Simulation summary

| Compound | Space group | System | Theory | Remark | Substitution energy E_sub [eV] |
|---|---|---|---|---|---|
| ordered In0.75Ga0.25P | Pmm2, no. 25 | Pb_{In} (site 2 of 2), under +1.5% of biaxial strain in the (001) plane, 1 in 12 | DFT-PBEsol | - | 1.43 |
| Ta-Pb compound Ta3Pb | Pm-3n, no. 223 | Nb_{Ta}, 1 in 24 | DFT (r2SCAN) | - | -0.26 |
| rock-salt silver bromide | - | Zn_{Ag}, 1 in 16 | DFT-PBEsol | - | 0.25 |
| zinc-blende indium phosphide | - | As_{P}, 1 in 16 | revTPSS | doubtful: it includes the strain energy of another functional's geometry | 0.00 |
| ordered GaTe0.25Se0.75 | P3m1, no. 156 | Sn_{Ga} (site 2 of 4), 1 in 16 | PBE+D3(BJ) | doubtful | 1.24 |
| InGaSb2 | P3m1 | Zn substituting for In, 1 in 9 | DFT (r2SCAN) | - | 0.33 |
| Pt | Fm-3m | Ru substituting for Pt, 1 in 27 | DFT-PBE | - | 0.16 |
| lanthanum silver oxide LaAgO2 | R-3m, no. 166 | Hf_{La}, 1 in 7 | PET-OMat-S (machine-learned potential) | - | -0.35 |
| yttrium germanide YGe3 | C2/c, no. 15 | Hf_{Y}, 1 in 8 | DFT-PBEsol | - | 0.71 |
| indium gallium nitride InGa5N6 | P3m1, no. 156 | C_{N} (site 1 of 6), 1 in 18 | DFT-PBE | - | 3.10 |
| HfSnSi2O8 | I-4m2 | B substituting for Si (site 1 of 2), 1 in 6 | MACE-MPA-0 (machine-learned potential) | - | 2.98 |
| Ga3Al3P2As4 | P3m1, no. 156 | Sn_{Al} (next to 1 As and 3 P), 1 in 9 | DFT-PBEsol | doubtful | 1.59 |
| La-Pd-Au compound La2Pd5Au5 | P-3m1, no. 164 | Y_{La}, 1 in 6 | PET-OMat-S (machine-learned potential) | - | 0.34 |
| titanium disulfide | - | I_{S} in a sheet, 1 in 24 | DFT-PBE | - | 0.12 |
| barium zirconium niobium oxide Ba2ZrNbO6 | Fm-3m, no. 225 | Fe_{Nb}, 1 in 4 | DFT-PBE | doubtful | 3.19 |
| InVP2I2 | P-6m2, no. 187 | Se_{I}, 1 in 8 | DFT (LDA) | - | 0.68 |
| manganese bismuth telluride MnBi2Te4 | - | Ge_{Mn} in a sheet, 1 in 4 | MACE-MPA-0+D3(BJ) (machine-learned potential) | - | 0.04 |
| In2Ga3AsN4 | P1, no. 1 | Sn_{Ga} (site 1 of 3), 1 in 9 | PET-OMat-S (machine-learned potential) | - | 1.18 |
| tin niobium sulfide SnNbS4 | P3m1, no. 156 | Al_{Nb}, 1 in 4 | rev-vdW-DF2 | - | 0.53 |
| Ga3AlAs3Sb | Pmm2, no. 25 | Si_{As} (site 1 of 3), 1 in 12 | PET-MAD-S 1.6 (machine-learned potential) | - | 1.39 |
| W4GeSi7 | Amm2 | Zn substituting for Si (site 1 of 5), 1 in 21 | DFT (r2SCAN) | - | 0.82 |
| manganese iridium cobalt germanide Mn2IrCoGe2 | P-6m2, no. 187 | Ru_{Ir}, 1 in 6 | PET-OMat-S (machine-learned potential) | - | 0.21 |
| In5GaP3As3 | P3m1 | Ge substituting for In (site 4 of 5), 1 in 20 | PBE+D3(BJ) | doubtful: it includes the strain energy of another functional's geometry | 1.00 |
| zinc-blende gallium nitride | F-43m, no. 216 | O_{N}, 1 in 16 | RPBE | doubtful | -1.34 |
| zirconia | P4_2/nmc, no. 137 | La_{Zr}, 1 in 8 | AM05 | - | 2.77 |
| fcc lanthanum | - | Cd_{La}, 1 in 27 | DFT (LDA) | doubtful: it includes the strain energy of another functional's geometry | -0.54 |
| SnSi5C6 | P3m1, no. 156 | P_{C} (site 1 of 6), 1 in 18 | DFT-PBE | - | 1.73 |
| Cd2STe | P3m1 | Mn substituting for Cd (next to 3 S and 1 Te), under +3% of biaxial strain in the (0001) plane (on the ordered crystal's own axes), 1 in 18 | DFT-PBEsol | - | 0.78 |
| cubic diamond (carbon) | - | Al_{C}, 1 in 54 | DFT (LDA) | doubtful: it includes the strain energy of another functional's geometry | 7.58 |
| Si | P-1 | P substituting for Si (site 2 of 4), 1 in 32 | DFT-PBE | - | 0.50 |
| In2GaTe3 | P-3m1 | Sn substituting for Ga, 1 in 4 | WC | doubtful: it includes the strain energy of another functional's geometry | 0.02 |
| Ge2SbAuTe5 | P3m1, no. 156 | I_{Te} (next to 6 Ge), 1 in 20 | DFT (r2SCAN) | doubtful: it includes the strain energy of another functional's geometry | -0.22 |